Computed values

Crystal; Space group; Method; Calculated E_g [eV]
tetragonal ScSrHO2; P4/mbm; DFT-r2SCAN; 2.9
trigonal Cd2MgP2; P-3m1; DD-r2SCANH with spin-orbit coupling; 1.1